Simulation summary

At the PBEsol ΔSCF on r2SCAN+rVV10 geometries level, a surface Zr atom (bonded to 6 O, and to Cl of the adsorbate; 1.5 Å below the adsorbate-free surface's top heavy atom; one of 2 alike) beside intact adsorbed MoOCl4 on hydroxyl-covered monoclinic ZrO₂(-111) with a bridging OH density of 4.5 × 10¹⁴ cm⁻² (coverage 0.75 per nm²) (remark: its lab check passed, but had no case like this; its calibration, in a metal, may not carry over; a bond of the surface opens; less sure for a transition metal in a compound) shows a Zr 3d5/2 binding energy (referenced to the vacuum level of the adsorbate-free surface, calibrated to one measured line) of 185.85 eV.